Calculated properties

A C atom (in CH3; bonded to 3 H, and to O of the surface) of reacted AlMe2(OiPr) (split into C4H10AlO (on Cu and O) and CH3 (on O)) on clean Cu2O(111) surface (adsorbate coverage of 0.81 per nm²) was studied in PBEsol ΔSCF on r²SCAN+rVV10 geometries (remark: its lab check passed, but had no case like this; another termination may be more stable; the surface is metastable, as it has a lower form; includes a rearrangement of the slab; other products may be lower; less sure, as electrons probably drifted into a level that the hole pulls down), where its binding energy Eb of the carbon 1s level with respect to the vacuum level of the surface without adsorbates (calibrated to one measured line) equals 291.33 eV.
Within r²SCAN+rVV10, a single Hf adatom at an A step (with a square microfacet) of Ru(0001) (remark: this method missed its lab check on barriers; the slab's magnetism may be an artefact) is found to have an Ea for hopping on the upper terrace of 0.335 eV, a migration barrier along the step bottom, by hopping of 0.641 eV, an energy barrier for an adatom at the upper step edge to hop down to the lower terrace of 0.818 eV, an ESB for a descending hop (descent transition state relative to terrace transition state) of 0.973 eV, a push-out barrier for step descent, from the upper edge of 0.368 eV and an Ehrlich–Schwöbel barrier via atomic exchange (saddle-point energy at the step minus that on the terrace) of 0.522 eV.
Within DFT-r2SCAN, an O atom (bonded to 3 Ga; 3.25 Å from the defect) at an O vacancy with one H 2.2 Å away (charge -1; as H on metal; the missing O was bonded to 3 Ga; the metals nearest to the vacant site are Ga at 1.5 Å, Ga at 1.6 Å, Ga at 2.2 Å, In at 3.2 Å and Ga at 3.4 Å) in a-InGaO (In:Ga = 1:5) (remark: not checked against measurements; a learned potential made the glass; metals trap two of the electrons, and in HSE06 such forms are almost never as stable as charge +1; without the cell's charged background, about 0.2 eV higher per unit of positive charge; with the core hole its sign may differ) is found to have an O 1s BE shift (initial state only) vs. mean O BE of the defect-free film of 0.07 eV and an initial-state O 1s core-level binding energy shift relative to the same atom in the defect-free structure of -0.29 eV.
a-In-W-O (In:W = 14:1) containing an H_i defect (18 electron-trapping sites sampled, Fermi level at the CBM) was studied in DFT-r2SCAN (remark: a learned potential made the glass; not checked against measurements; single trapped electrons weren't searched, and may be lower in hybrids), where its fraction of sites for which q = +1 is the stable charge state equals 100 %.
Within r²SCAN+rVV10, one Cl2 molecule in amorphous-phase TiSi2O6 (lowest-energy solute site in one amorphous cell, centred 2.89 Å from the nearest atom of the solute-free host, minimum solute–host separation r(Cl–O) = 2.83 Å) (remark: not checked against measurements; a learned potential made the glass; for the intact gas, which may also react with the glass) is found to have a solution energy (relative to the free gas, negative if bound) of -0.63 eV and a zero-point energy (ZPE) contribution to the energy of solution of 0.03 eV.
An In atom (with a share of the trapped electrons; neighbours O at 2.12, 2.14, 2.17 and 2.19 Å; nearest metal In at 3.05 Å; 2.12 Å from the defect) at an O vacancy (charge 0; the missing O was bonded to 2 In and 1 Zn; nearest metals In at 1.2 Å, In at 2.1 Å, Zn at 2.2 Å, Zn at 3.1 Å and In at 3.4 Å) in amorphous In-Zn oxide (In:Zn = 5:1) was studied in DFT-r2SCAN (remark: a learned potential made the glass), where its change in atomic-sphere s occupancy Δns (same atom, with the defect minus without) equals 0.06.
outward diffusion of N at the ferromagnetic Ni(111) surface (N coverage 2.1 nm⁻², lowest-energy subsurface site (depth ≤ 2.15 Å) → lowest-energy adsorption site) was studied in BEEF-vdW on rescaled rev-vdW-DF2 geometries (remark: the same calculation in rev-vdW-DF2 missed its lab check), where its overall barrier height excluding zero-point energy equals 0.46 eV.
Within DFT-r2SCAN, an O atom (bonded to 2 Ga and 1 Zn; 2.94 Å from the defect) at interstitial H (charge -1; as H on metal; nearest metals Ga at 1.5 Å, Ga at 3.3 Å, Zn at 3.3 Å, Ga at 3.3 Å and Ga at 3.4 Å) in amorphous Ga-Zn oxide (Ga:Zn = 2:1) (remark: such values missed their lab check; a learned potential made the glass; usually not the lowest form at this charge; includes a lasting rearrangement of the glass) is found to have a ¹⁷O quadrupole coupling constant (C_Q) of 5.67 MHz and an electric-field-gradient (EFG) asymmetry η of 0.21.
Within r²SCAN on HSE06 geometries, Ti on La's site in hexagonal La2O3 in P-3m1 (charge 0, spin 1/2, about Cs symmetry, nucleus: Ti with 4 O at 1.91 to 2.03 Å, part of the defect and with the most spin) (remark: not checked against measurements) is found to have a quadrupole coupling constant eQV_zz/h for titanium-47 of -32.7 MHz.
Within TASK on r²SCAN geometries, BAs (F-43m) with a substitutional germanium concentration of 2.3×10²¹ cm⁻³ (6.25% of the boron sublattice) (without spin-orbit coupling, periodic arrangement of neutral dopant atoms, undoped bulk r2SCAN cell dimensions) (remark: the same calculation in HSE06 missed its lab check; the Fermi level is uncertain) is found to have a Fermi level relative to the valence band maximum of 1.866 eV.
Within PBE0-D3(BJ)/SMD//B3LYP-D4 with no outer waters, the aqueous conversion of [As(C2O4)(OH)2]⁻ (seesaw, singlet, ligand bound by 2 carboxyl O) to [As(C2O4)(OH)2]⁻ (trigonal pyramidal, singlet, ligand bound by 1 carboxyl O) (ligand, in any protonation state: oxalate) (remark: not checked against measurements) is found to have a ΔG⦵ at 25 °C of 2.7 kJ/mol.
IrSi in Pnma (MnP-type structure, axes b < a < c, in tension along [100], other stresses relaxed) was studied in DFT-r2SCAN, where its minimum phonon frequency over q-points commensurate with a small supercell at a tensile strain of 5.6% (excluding acoustic modes at Γ, imaginary given as negative) equals 0.57 THz.
V_In near the In0.5Ga0.5As/InP(001) interface, with the In0.5Ga0.5As pseudomorphic (5.1 Å deep in In0.5Ga0.5As, measured from interface 1, 4-fold coordinated by As) was studied in TASK (remark: one site in one model; a metastable level in HSE06; the defect moves or rebonds away from this site; not converged with the cell's size; the same calculation in HSE06 missed its lab check), where its trap energy ET − EV for the +1/0 transition, with respect to the In0.5Ga0.5As valence band equals 0.74 eV.
An ordered monolayer of the phosphonic acid C4H11O3P (R-PO(OH)2 → RPO3H* + ½ H2, R = butyl) on clean copper (110) surface (surface density 4.46 molecules per nm², 2 in each cell) was studied in rev-vdW-DF2 (remark: this kind of calculation missed its lab check), where its monolayer height, measured from the uncoated surface's highest atom to the molecules' highest atom with H omitted equals 6.8 Å.
SnO in P4/nmm (litharge structure, in tension along [001], other stresses relaxed) was studied in r²SCAN+rVV10, where its transverse strain ε⊥ orthogonal to [100] and the load under an applied tensile strain of 10% equals -0.5 %, its transverse strain ε⊥ orthogonal to [100] and the load under an applied tensile strain of 10.6% equals -0.6 %, its transverse strain ε⊥ orthogonal to [100] and the load under an applied tensile strain of 11.2% equals -0.6 %, its transverse strain ε⊥ orthogonal to [100] and the load under an applied tensile strain of 11.9% equals -0.6 %, its transverse strain ε⊥ orthogonal to [100] and the load under an applied tensile strain of 12.5% equals -0.6 % and its transverse strain ε⊥ orthogonal to [100] and the load under an applied tensile strain of 13.1% equals -0.7 %.
Within r²SCAN+rVV10, polar orthorhombic HfO2 (space group Pca2_1) with 12.5% of the cations replaced by Al and 6.25% by W (σ = 0, one Hf26Al4W2O64 SQS supercell, coherent polarization reversal with polar/spacer layer exchange) is found to have a mean anion–cation relative displacement of 0.367 Å and an effective charge per anion over the polarisation reversal path of -1.93 e.
Within r²SCAN+rVV10, CaTiO3 perovskite with 2 Ca→K and 2 Ti→Nb substitutions per 8 formula units (single special quasirandom structure, fully relaxed (zero stress), SG Cc) (remark: not checked against measurements) is found to have an oxygen character of the valence-band-edge states of 0.96, a proportion of the conduction band edge derived from titanium states of 0.76 and a proportion of the conduction band edge derived from niobium states of 0.18.
Within DFT-HSE06, a missing aluminum atom in B3 AlAs (N↑ − N↓ equivalent to 2 μB at q = -1 and 1 μB at q = -2) (remark: the spin is unsure) is found to have a (−/2−) double acceptor level above the valence band of 1.04 eV and a (−/2−) double acceptor level below the conduction band of 1.04 eV.
Within DFT-r2SCAN, an O atom (bonded to 1 Ga and 2 Zn; 3.67 Å from the defect) at an O vacancy with one H 2.6 Å away (charge -1; as H on metal; the missing O was bonded to 2 In and 1 Zn; the metals nearest to the vacant site are In at 1.5 Å, In at 1.9 Å, Zn at 3.3 Å, Zn at 3.4 Å and Zn at 3.5 Å) in low-density a-InGaZnO4 model with ρ = 5.53 g·cm⁻³ (remark: such values missed their lab check; a learned potential made the glass; the structure isn't a minimum in HSE06; metals trap two of the electrons, and in HSE06 such forms are almost never as stable as charge +1) is found to have a ¹⁷O quadrupole coupling constant (C_Q) of -4.63 MHz and an electric-field-gradient (EFG) asymmetry η of 0.69.
Within PBEsol on r²SCAN+rVV10 geometries, a shorted capacitor of polar (Pca21) HfO2 (001) between Ti-ended TiN(111) electrodes (8 cation planes thick, rock-salt TiN strained to fit the film, abrupt single-domain model, polarization counted from cubic fluorite, with 1/2 O added for each outermost cation at its top interface, polarized away from the top interface) (remark: the same calculation in HSE06 missed its lab check) is found to have an electron injection barrier at the electrode from which the polarization points away of 0.83 eV, a Schottky barrier for electrons ΦBn (P toward the contact) of 1.15 eV, a p-type SBH (polarization away from the interface) of 3.58 eV and a hole barrier height for polarization directed toward the interface of 3.25 eV.
Within DFT-HSE06, interstitial H in MgZn7Se8 in F-43m (an ordered alloy) (remark: a lower state may be missing) is found to have a most positive stable charge state of 1 e and a lower limit of the stable charge states of -1 e.
gaseous GeH2(thf) (name: dihydrido(tetrahydrofuran)germanium) was studied in binary-encounter-Bethe (BEB) theory on G0W0 levels//ωB97X-D3(BJ) (remark: not checked against measurements), where its total electron-impact ionization cross section at 50 eV equals 16.9 Å², its total electron-impact ionization cross section at 70 eV equals 17.5 Å², its total electron-impact ionization cross section at 100 eV equals 16.7 Å², its total electron-impact ionization cross section at 200 eV equals 13.0 Å², its total electron-impact ionization cross section at 500 eV equals 7.51 Å² and its total electron-impact ionization cross section at 1000 eV equals 4.52 Å².
An O atom (bonded to 1 In, 1 Ga and 2 Zn; to 1 In, 1 Ga and 1 Zn without the defect; 3.34 Å from the defect) at interstitial H (charge -1; as a hydroxyl; nearest metals Ga at 2.6 Å, Ga at 2.7 Å, In at 2.7 Å, In at 2.8 Å and In at 3.2 Å) in amorphous indium gallium zinc oxide with an atomic ratio of In:Ga:Zn = 3:1:1 was studied in DFT-r2SCAN (remark: not checked against measurements; a learned potential made the glass; metals trap two of the electrons, and in HSE06 such forms are almost never as stable as charge +1; without the cell's charged background, about 0.2 eV higher per unit of positive charge; with the core hole its sign may differ), where its O 1s BE shift (initial state only) vs. mean O BE of the defect-free film equals 0.22 eV and its initial-state O 1s core-level binding energy shift relative to the same atom in the defect-free structure equals 0.05 eV.
Within ωB97M-V/C-PCM//B3LYP-D4 with no outer waters, the aqueous complexation reaction [Ce(H2O)8]³⁺ + C6H12NO4⁻ = [Ce(C6H12NO4)(H2O)4]²⁺ + 4 H2O (ligand, in any protonation state: bicinate) (remark: the same calculation in ωB97M-V/SMD missed its lab check) is found to have a log10 of the complex formation constant at 25 °C of 15.5.